Calculated properties

A P(C) center in Ta4GaAlC2 in P-6m2 (on 1 of 8 sublattice sites) was studied in MACE-MPA-0 (machine-learned potential), where its energy of substitution equals 1.78 eV. A Sb(S) center in AgCuHgSiS4 in I-4 (on 1 of 16 sublattice sites) was studied in vdW-DF-cx (remark: doubtful: it includes the strain energy of another functional's geometry), where its energy of substitution equals 2.07 eV. A Ba(La) center (next to 12 Ge) in La2IrGe3 in P6/mmm (on 1 of 8 sublattice sites) was studied in r2SCAN+SOC, where its energy of substitution equals 1.08 eV. Within r²SCAN, a Ga(Al) center in Ta2Co2Al in P4/mbm (on 1 of 6 sublattice sites) is found to have an energy of substitution of 0.30 eV.